DFT results

reaction Mo((CH3)3CN)(N(CH3)2)* → Mo((CH3)3CN)* + N(CH3)2* on Mo/N-terminated β-Mo2N(001) by r2SCAN+rVV10//rev-vdW-DF2 (remark: the same calculation in rev-vdW-DF2 missed its lab check; the program warned about an electronic state) → forward barrier Ea,fwd, referenced to the adsorbed reactant 1.36 eV
clean Ru(0001), Cl atom (bonded to Hf) of intact adsorbed HfCl4, at a coverage of 0.99/nm² by r2SCAN+rVV10 → bonded Cl–Hf distance 2.34 angstrom, vertical offset Δz from the highest non-H atom of the pre-adsorption surface 3.9 angstrom
a-InGaZnO (In:Ga:Zn = 3:2:1), In atom (neighbours O at 2.05, 2.07, 2.11, 2.18, 2.58 and 2.58 Å; nearest metal In at 3.32 Å; 3.31 Å from the defect) at interstitial H (charge 0; as H on metal; nearest metals Zn at 1.7 Å, Zn at 2.3 Å, Ga at 2.9 Å, Ga at 3.2 Å and Ga at 3.3 Å) by LAK on r2SCAN geometries (remark: a learned potential made the glass; the structure isn't a minimum in HSE06; this form is never the stable one in HSE06) → Ns↑ − Ns↓ in the atom's PAW sphere -0.001 electrons, p spin population ρp inside the atom's PAW sphere -0.001 electrons, d-orbital spin population in the atom's PAW sphere 0.000 electrons
first intermediate in the aqueous cleavage of the Ge-Ge bond of Ge(GeH3)(OH)2-GeH3 (a cluster model of germanium) by HF with acetic acid, 3 further explicit waters, etchant at 1 mol/L, its parts already together, associative path; at this point: adduct by B3LYP-D4/C-PCM → distance between the central Ge and the leaving Ge 2.443 angstrom, d(Ge–F) of the new bond 1.946 angstrom, angle between the newly formed bond and the leaving-group bond 93 degrees